We ran PBE0@PBE on a (100)-oriented rutile SnO2 surface (P42/mnm) (11.9 Å thick film) and found that its calculated band gap is 3.7 eV. Experiment gives bulk SnO2 (rutile, P42/mnm) a band gap of 3.7 eV.